Computed values

## chlorinated m-HfO2(-111) with 9.2 Cl/nm², ligand transfer Cl* + CF3COOH → CF3COO* + HCl, which hands CF3COO to a top Hf atom (originally bonded to 4 O and 3 Cl), lateral cell area of 1.31 nm²
r²SCAN+rVV10 results
remark: this method missed its lab check on barriers; a lower path may exist; includes the strain of a crowded layer
activation barrier (from the adsorbed state): 1.40 eV
transition-state energy (relative to the separated reactants): 0.87 eV
overall barrier (largest rise from any state to a later one, desorption included): 1.40 eV

## α-quartz GeO2 (P3121, #152), vacancy on the O sublattice adjacent to a Hf-for-Ge substitution, charge +1, spin 1/2, about C1 symmetry, nucleus: O with 2 Ge at 1.74 to 1.78 Å, 1.78 Å from the atom with the most spin
PBEsol on HSE06 geometries results
remark: this charge is never the stable one
isotropic ¹⁷O hyperfine coupling a: -23.7 MHz
axial ¹⁷O hyperfine coupling b (A∥ = a + 2b): -22.1 MHz
quadrupole coupling eQVzz/h of ¹⁷O: -6.52 MHz
net spin on the atom (in its Voronoi cell): 0.131 electrons

## amorphous multicomponent oxide with In, Ga and Zn cations in a mole ratio of 2:1:3, mean spectrum of 8 random O atoms, quenched structure 1, no defects, broadening of 1 eV, energy axis shifted so the ZnO peak matches experiment
r²SCAN with half a core hole results
remark: not checked against measurements; a learned potential made the glass
peak cross-section of the O K-edge absorption (1st of 2 peaks): 1.02 Mb
peak cross-section of the O K-edge absorption (2nd of 2 peaks): 0.88 Mb

## aqueous acid attack by H3O⁺ on cluster-modeled TiO2 (Ti(OH)3-OTi(OH)3) with hydrolytic Ti-O bond rupture, no additional explicit waters, 1 M etchant, hydrolysis path
ωB97M-V/SMD//B3LYP-D4 results
remark: this method missed its lab check; the metal has fewer neighbors than in many solids, so may react far more easily than its film; the metal may hold too few waters; with so few waters the barrier may be far off; ωB97M-V's barriers on metals are below measured ones; forms with a further bridge, which can be much lower, were left out
gas-phase electronic part of the Gibbs energy barrier at 25 °C: 77.2 kJ/mol
continuum solvation part of the Gibbs energy barrier at 25 °C: -10.7 kJ/mol
zero-point part of the Gibbs energy barrier at 25 °C: -13.8 kJ/mol
thermal enthalpy part of the Gibbs energy barrier at 25 °C: 0.0 kJ/mol
entropic (-TΔS) part of the Gibbs energy barrier at 25 °C: -0.3 kJ/mol